Q: What does r2SCAN+rVV10 give for the reaction Ta-O + H2O → Ta-OH + H-O of one molecule with one Ta-O bond in amorphous Ta2O5 (at one 2.06 Å bond picked for a low transition state, with the attacked Ta bonded to 5 O, and the leaving O to 2 Ta at an angle of 139° to the bond, at the transition state) (remark: a learned potential made the glass; other bonds change too; the attacked bond doesn't fully break)?
A: The net charge on the attacked Ta by Bader partitioning is 2.89 e, the QTAIM charge of the leaving O atom is -1.24 e, the Bader charge q of the O from the incoming molecule is -1.28 e and the partial charge (Bader) on the transferred H is 0.66 e.